DFT results

When a N_O center in Sr6YRhB6O18 (R-3) (Wyckoff position 18f (0.04, 0.16, 0.39), at the chemical potential limit most favorable to the defect) is calculated with r²SCAN with HSE06 band edges, the ΔHf (EF = E_VBM + Eg/2) is 3.30 eV.

When the (100) surface of Mg3W2Al18 (Fd-3m) (ending in 4 Al over Al) is calculated with r²SCAN, the work function Φ is 4.3 eV.

We ran PBE0 on a S_O center in α-quartz SiO2 (remark: S_O(+2) may not be converged; the host may rearrange around S_O(+2)) and found that its charge-state transition level (2+/+) referenced to the VBM is 0.44 eV.

When the (Hf_Al + Hf_Al) complex in rhombohedral perovskite AlLaO3 is calculated with PBE0, the binding energy Eb for (Hf_Al–Hf_Al)^2+ formed from Hf_Al^+ + Hf_Al^+ (isolated defects minus complex) is -0.24 eV.

When the (01-12) facet of 51R-SiC (outermost layer C (out of Si3C3), subsurface SiC (out of Si5C5), Si2C2 (out of Si3C3), half a layer of Si2C2 and Si2C2, from the bulk band edges) is calculated with r²SCAN, the IP is 6.0 eV. In experiments on SiC (cubic, F-43m), the ionisation energy is 7 eV (photoemission threshold).

We ran DD-RSH-CAM on a Va_O center in ZnCa2O3 (Cmc2_1) (Wyck. 4a, frac. coords. 0 0.37 0.05) (remark: further charges may be stable) and found that its charge-state transition level (2+/+) referenced to the VBM is 3.58 eV, its charge-state transition level (2+/+) under the CBM is 2.22 eV, its charge-state transition level (+/0) referenced to the VBM is 3.97 eV and its charge-state transition level (+/0) under the CBM is 1.82 eV.

When a H_i center in WZn3N4 (Pmn2_1) is calculated with r²SCAN with HSE06 band edges, the charge-state transition level (+/-) referenced to the VBM is 2.60 eV and the charge-state transition level (+/-) under the CBM is 1.25 eV.

When Ni on Ga's site in Ga2TeS2 (I41md) is calculated with r²SCAN+rVV10 with HSE06 band edges, the charge-state transition level (0/-) referenced to the VBM is 0.82 eV, the charge-state transition level (0/-) under the CBM is 2.19 eV, the charge-state transition level (-/2-) referenced to the VBM is 2.42 eV and the charge-state transition level (-/2-) under the CBM is 0.60 eV.

When a P_Si center in orthorhombic SiSe2 is calculated with HSE06, the charge-state transition level (+/0) referenced to the VBM is 1.49 eV, the charge-state transition level (+/0) under the CBM is 1.21 eV, the charge-state transition level (0/-) referenced to the VBM is 1.63 eV and the charge-state transition level (0/-) under the CBM is 1.07 eV.

We ran r²SCAN on the (001) facet of Al2La2Ge3 (C2/m) (outermost layer Ge, subsurface Al) and found that its surface energy γ is 0.9 J/m².

When a Ti_i center in TiSi2O6 (C2/c) is calculated with r²SCAN with HSE06 band edges (remark: further charges may be stable), the free-to-bound emission linewidth at 300 K (hole capture in charge state +2) is 0.58 eV.

When the (Na_Cd + P_Te) complex in CdTe is calculated with HSE06 (remark: the host may rearrange around Na_Cd–P_Te(0); a lower state of Na_Cd–P_Te(0) may be missing; the host may rearrange around P_Te(+1)), the binding energy Eb for (Na_Cd–P_Te)^0 formed from Na_Cd^- + P_Te^+ (isolated defects minus complex) is 0.72 eV.